Calculations on Ruddlesden-Popper Ba2ZrO4 (100) (8.3 Å thick) with r²SCAN+D3(BJ)-ATM yield a γ_surf of 1.06 J m⁻².
Calculations on the Sb_S defect (site 2 of 3) in CaPS3 (P21/c) (substituted fraction x = 1/24) with LDA (remark: doubtful: differences from other cells or methods may come from unequal k-meshes, smearings or other settings) yield a largest on-site spin moment of 0.716 Bohr magnetons.